When a 4-layer stack of BN in Ab Bc Cb Ba stacking (sites lettered from the bottom, anions in capitals) is calculated with rev-vdW-DF2 (remark: not checked against measurements), the lattice constant set equal to that of the freestanding monolayer is 2.509 Å, the interlayer binding energy Eb per interface is 21.08 meV Å⁻², the potential step ΔV (upper minus lower vacuum) is 276.2 mV and the 2D polarization Pz (+z upward, normal to the layers) is 2.446 pC/m. When a CuInP2S6-type monolayer of CuInP2S6 (at +4% biaxial strain, relaxed from a polar start, dipole pointing up) is calculated with r²SCAN+rVV10 (remark: not checked against measurements), the lattice constant is 6.330 Å, the separation of the two outermost atomic planes is 3.31 Å, the 2D polarization Pz (+z upward, normal to the layers) is 4.470 pC/m, the electrostatic potential jump across the slab, top minus bottom vacuum is 0.504 V and the mean in-plane 2D stress (positive if tensile) is 3.13 N/m. We ran r²SCAN+rVV10 on a bilayer of WSSe (Se-W-S from the bottom) on MoSe2 sliding from AbA BcB to AbA CaC stacking (sites lettered from the bottom, anions in capitals, strained to a common lattice) (remark: not checked against measurements) and found that its lattice constant is 3.267 Å, its equibiaxial strain in the MoSe2 layer is -1.07 %, its biaxial strain of the WSSe (Se-W-S from the bottom) layer is 0.93 %, its magnitude of the electrostatic potential step across a lone WSSe layer on this lattice is 0.707 V, its change in the electrostatic potential offset (upper vacuum plateau minus lower) is 82.4 mV and its switchable 2D polarisation (half the magnitude of the change in vertical dipole per unit area) is 0.365 pC/m. We ran rev-vdW-DF2 on a bilayer of MoSSe (Se-Mo-S from the bottom) on MoSe2 sliding from AbA BaB to AbA CbC stacking (sites lettered from the bottom, anions in capitals, strained to a common lattice) (remark: not checked against measurements) and found that its lattice constant is 3.259 Å, its change in the electrostatic potential offset (upper vacuum plateau minus lower) is 8.3 mV and its switchable 2D polarisation (half the magnitude of the change in vertical dipole per unit area) is 0.037 pC/m. We ran rev-vdW-DF2 on a van der Waals stack of 4 MoS2 layers ordered AbA, BcB, CaC, AbA from the bottom up (sites lettered from the bottom, anions in capitals) (remark: not checked against measurements) and found that its lattice constant set equal to that of the freestanding monolayer is 3.163 Å, its interlayer binding energy Eb per interface is 22.66 meV Å⁻², its potential step ΔV (upper minus lower vacuum) is -189.2 mV and its 2D polarization Pz (+z upward, normal to the layers) is -1.675 pC/m. We ran optB86b-vdW on a 4-layer stack of WSi2N4 in AbBcBbA BcCaCcB CaAbAaC AbBcBbA stacking (sites lettered from the bottom, anions in capitals) (remark: not checked against measurements) and found that its lattice constant set equal to that of the freestanding monolayer is 2.908 Å, its interlayer binding energy Eb per interface is 27.57 meV Å⁻², its potential step ΔV (upper minus lower vacuum) is 424.8 mV and its 2D polarization Pz (+z upward, normal to the layers) is 3.761 pC/m. We ran LDA on a 4-layer stack of InSe in AbbA BaaB AbbA BaaB stacking (sites lettered from the bottom, anions in capitals) (remark: not checked against measurements) and found that its lattice constant set equal to that of the freestanding monolayer is 3.951 Å, its potential step ΔV (upper minus lower vacuum) is 0.0 mV and its 2D polarization Pz (+z upward, normal to the layers) is 0.000 pC/m. When a bilayer of α-In2Se3-type Ga2Se3 (fourfold side up) on α-In2Se3-type Ga2Se3 (fourfold side down) sliding from AbBcA BcAaB to AbBcA CaBbC stacking (sites lettered from the bottom, anions in capitals) is calculated with rev-vdW-DF2 (remark: not checked against measurements), the lattice constant set equal to that of the freestanding monolayer is 3.808 Å. When monolayer α-In2Se3 (tetrahedral side down) sliding over monolayer α-In2Se3 (tetrahedral side up) from the AcBbA BcCaB to the AcBbA CaAbC configuration (at -2% biaxial strain, sites lettered from the bottom, anions in capitals) is calculated with optB86b-vdW (remark: not checked against measurements; a layer's own planes slip at some shifts, so it may keep its form only by symmetry), the unit-cell parameter frozen at the single-layer value for the imposed strain is 3.966 Å, the change in the electrostatic potential offset (upper vacuum plateau minus lower) is 30.6 mV and the switchable 2D polarisation (half the magnitude of the change in vertical dipole per unit area) is 0.136 pC/m. We ran LDA on a 5-layer stack of GaSe in AbbA CaaC AbbA CaaC AbbA stacking (sites lettered from the bottom, anions in capitals) (remark: not checked against measurements) and found that its lattice constant set equal to that of the freestanding monolayer is 3.706 Å, its potential step ΔV (upper minus lower vacuum) is 0.0 mV and its 2D polarization Pz (+z upward, normal to the layers) is 0.000 pC/m. When a 5-layer stack of WS2 in AbA BaB CbC BaB AbA stacking (sites lettered from the bottom, anions in capitals) is calculated with LDA (remark: not checked against measurements), the lattice constant set equal to that of the freestanding monolayer is 3.131 Å, the potential step ΔV (upper minus lower vacuum) is 0.0 mV and the 2D polarization Pz (+z upward, normal to the layers) is 0.000 pC/m. We ran LDA on 2L-PtS2 (antiparallel, AbC AcB → AbC BaC sliding) (at +4% biaxial strain, sites lettered from the bottom, anions in capitals) (remark: not checked against measurements) and found that its unit-cell parameter frozen at the single-layer value for the imposed strain is 3.659 Å, its change in the electrostatic potential offset (upper vacuum plateau minus lower) is -248.3 mV, its switchable 2D polarisation (half the magnitude of the change in vertical dipole per unit area) is 1.099 pC/m, its sliding energy barrier is 31.92 meV per unit cell, its sliding energy barrier per unit area is 2.752 meV Å⁻² and its maximum interlayer shear stress is 660 MPa. We ran LDA on a parallel bilayer of PtSe2 on SnS2 sliding from AbC AbC to AbC BcA stacking (sites lettered from the bottom, anions in capitals, strained to a common lattice) (remark: not checked against measurements) and found that its lattice constant is 3.649 Å, its change in the electrostatic potential offset (upper vacuum plateau minus lower) is 90.6 mV, its switchable 2D polarisation (half the magnitude of the change in vertical dipole per unit area) is 0.401 pC/m, its sliding barrier (out of AbC AbC stacking) is 32.89 meV per unit cell, its sliding barrier per area (out of AbC AbC stacking) is 2.852 meV/Å² and its sliding barrier (out of AbC BcA stacking) is 28.56 meV per unit cell. When a 5-layer stack of WSe2 in AbA BcB CbC BaB AbA stacking (sites lettered from the bottom, anions in capitals) is calculated with rev-vdW-DF2 (remark: not checked against measurements), the lattice constant set equal to that of the freestanding monolayer is 3.299 Å, the interlayer binding energy Eb per interface is 22.79 meV Å⁻², the potential step ΔV (upper minus lower vacuum) is -106.5 mV and the 2D polarization Pz (+z upward, normal to the layers) is -0.943 pC/m. When an antiparallel bilayer of CdBr2 on InSe sliding from AbbA BaC to AbbA CbA stacking (sites lettered from the bottom, anions in capitals, strained to a common lattice) is calculated with rev-vdW-DF2 (remark: not checked against measurements), the lattice constant is 4.014 Å, the change in the electrostatic potential offset (upper vacuum plateau minus lower) is 14.5 mV and the switchable 2D polarisation (half the magnitude of the change in vertical dipole per unit area) is 0.064 pC/m. We ran r²SCAN+rVV10 on a parallel-aligned van der Waals bilayer of PtS2 atop GaS undergoing the AbbA BcA to AbbA CaB sliding transition (sites lettered from the bottom, anions in capitals, strained to a common lattice) (remark: not checked against measurements) and found that its lattice constant is 3.552 Å, its equibiaxial strain in the GaS layer is -0.69 %, its equibiaxial strain in the PtS2 layer is 0.69 %, its change in the electrostatic potential offset (upper vacuum plateau minus lower) is 104.3 mV, its switchable 2D polarisation (half the magnitude of the change in vertical dipole per unit area) is 0.462 pC/m and its interlayer binding energy (in AbbA BcA stacking) is 17.02 meV/Å².